Simulation summary

Calculations on cubic dysprosium antimonide [Fm-3m, No. 225] with PBEsol yield a phonon-limited electrical resistivity at 300 K in the lowest-resistivity direction of 18.12 μΩ-cm, a maximum-to-minimum directional resistivity ratio of 1.00, a phonon contribution to the electrical resistivity at 77 K (Ziman formula) of 3.16 μΩ-cm, a temperature coefficient of the phonon-limited resistivity at 300 K of 0.353 % per K, an electron momentum relaxation time at 300 K (Drude model) of 33.3 fs and an unscreened plasma energy ħω_p calculated with the PBEsol functional of 2.85 eV.
Calculations on orthorhombic KHg2 [Imma, No. 74] with PBEsol yield a phonon-limited electrical resistivity at 300 K in the lowest-resistivity direction of 39.09 μΩ-cm, a maximum-to-minimum directional resistivity ratio of 1.33, a phonon contribution to the electrical resistivity at 77 K (Ziman formula) of 10.88 μΩ-cm, a temperature coefficient of the phonon-limited resistivity at 300 K of 0.335 % per K, an electron momentum relaxation time at 300 K (Drude model) of 5.7 fs and an unscreened plasma energy ħω_p calculated with the PBEsol functional of 4.42 eV.
Calculations on cubic MnFe3Co4 [Im-3m, No. 229] with PBEsol yield a phonon-limited electrical resistivity at 300 K in the lowest-resistivity direction of 4.06 μΩ-cm, an average phonon-limited current spin polarization of 85 %, an absolute value of the average spin polarisation of the phonon-limited current of 85 % and a maximum spin polarization of the phonon-limited current over all directions of 85 %.
With PBEsol, we obtain for Fe4Pd3Pt [P4/mmm] a phonon-limited electrical resistivity at 300 K in the lowest-resistivity direction of 3.14 μΩ-cm, an average phonon-limited current spin polarization of 86 %, an absolute value of the average spin polarisation of the phonon-limited current of 86 % and a maximum spin polarization of the phonon-limited current over all directions of 88 %.
With PBEsol, we obtain for tetragonal Fe2MnGa [P4/mmm, No. 123] a phonon-limited electrical resistivity at 300 K in the lowest-resistivity direction of 20.02 μΩ-cm, an average phonon-limited current spin polarization of 54 %, an absolute value of the average spin polarisation of the phonon-limited current of 54 % and a maximum spin polarization of the phonon-limited current over all directions of 65 %.
With r2SCAN, we obtain for Zr7N6Cl2 [P-3m1] (spin-orbit: if heavy) a phonon-limited electrical resistivity at 300 K in the lowest-resistivity direction of 55.06 μΩ-cm, a maximum-to-minimum directional resistivity ratio of 47.30, a r2SCAN Ziman electron-phonon resistivity at 77 K, SOC-corrected where applicable of 11.33 μΩ-cm, a phonon-limited TCR at 300 K (r2SCAN, including any SOC correction) of 0.392 % per K, a r2SCAN Drude scattering time τ of electrons at 300 K, including any SOC correction of 3.4 fs and a plasma energy ħω_p calculated with r2SCAN, including any SOC shift of 4.20 eV.
With PBEsol, we obtain for GdAl2 [Fd-3m] a phonon-limited electrical resistivity at 300 K in the lowest-resistivity direction of 23.00 μΩ-cm, an average phonon-limited current spin polarization of 18 %, an absolute value of the average spin polarisation of the phonon-limited current of 18 % and a maximum spin polarization of the phonon-limited current over all directions of 18 %.
With PBEsol, we obtain for Zr2B2C [R-3m] a phonon-limited electrical resistivity at 300 K in the lowest-resistivity direction of 6.68 μΩ-cm, a maximum-to-minimum directional resistivity ratio of 1.07, a phonon contribution to the electrical resistivity at 77 K (Ziman formula) of 0.32 μΩ-cm, a temperature coefficient of the phonon-limited resistivity at 300 K of 0.533 % per K, an electron momentum relaxation time at 300 K (Drude model) of 44.2 fs and an unscreened plasma energy ħω_p calculated with the PBEsol functional of 3.98 eV.